Sb4Se3S3, sheet | DFT (LDA) (remark: doubtful) | IP: 5.98 eV
silver orthothiophosphate (Ag3PS4) (space group Pmn21), (100) surface, 3.8 Å thin film | DFT (PBE) | IP: 5.25 eV
ordered CuCl0.5I0.5(010) slab (space group Pmc21), 14.0 Å thin film | PBE+D3(BJ) | IP: 4.56 eV
GaAlAs2 (space group P3m1), (11-20) surface, 4.0 Å film | HSE06@PBE | IP: 6.05 eV
Pb5SSe2Te2(11-20) slab (space group R3m), 4.4 Å thin film | DFT (r2SCAN) | IP: 4.98 eV
ordered In0.2Ga0.8As(100) slab (space group Imm2), 4.1 Å thin film | WC | IP: 5.26 eV
gallium aluminum phosphide Ga2AlP3 (space group P3m1), (11-20) surface, 5.8 Å thin film | DFT (PBEsol) | IP: 5.57 eV
lithium aluminum tetrafluoride (LiAlF4) (space group P-43m), (110) surface, 5.9 Å thin film | HSE06@PBE | IP: 11.71 eV
rock-salt silver monochloride(110) slab (space group Fm-3m), 15.4 Å thin film | hybrid DFT (HSE06) | IP: 6.49 eV; vs observed: AgCl (Fm-3m): ionisation energy 7.55 eV (UPS)
Ga5P3As2 (space group R3m), (11-20) surface, 5.9 Å film | revTPSS | IP: 5.22 eV
ordered Mg0.75Zn0.25O(11-20) slab (space group R-3m), 7.5 Å thin film | DFT (PBE) | IP: 4.72 eV
sodium lithium carbide Na5LiC6 (space group Imm2), (010) surface, 18.2 Å thin film | r2SCAN+D3(BJ)-ATM | IP: 4.90 eV